Computed values

[hybrid DFT (HSE06)] WNbTa4 [C2/m, monoclinic], +1.6% biaxial strain in the (010) plane: calculated E_g = 0.00 eV